CaY2HfSe6 (space group C2/m) was studied in r2SCAN, where its mass per unit volume equals 5.05 g/cm^3, its ΔE vs. competing phases equals 13 meV per atom and its cohesive energy (E_coh) equals 5.20 eV atom⁻¹.

TcFe2Co (space group Cmcm, #63) was studied in PBEsol, where its mass per unit volume equals 10.30 g/cm^3, its ΔE vs. competing phases equals -7 meV per atom and its density of states at the Fermi level equals 0.85 per eV per atom.

Within PBEsol, Co10Be11Al5 (space group P4/mmm) is found to have a mass per unit volume of 5.57 g/cm^3, a ΔE vs. competing phases of 41 meV per atom and a density of states at the Fermi level of 0.28 per eV per atom.

ZnMoN2 (space group P63/mmc) was studied in r2SCAN, where its mass per unit volume equals 8.05 g/cm^3, its ΔE vs. competing phases equals 22 meV per atom and its cohesive energy (E_coh) equals 4.59 eV atom⁻¹.